Calculated properties

According to DFT-LDA, SnS-type monolayer SnS (εxx = εyy = +2%, geometry optimized from a polar structure) (remark: not checked against measurements) has a lattice constant along the armchair axis of 4.108 Å, a lattice constant along the zigzag axis of 4.081 Å, a thickness between its outer atomic planes of 2.78 Å, a polar displacement of the metals along the armchair axis of 0.216 Å, an in-plane 2D polarization of 193 pC/m and an effective charge of a metal atom over its polar displacement of 4.7 e.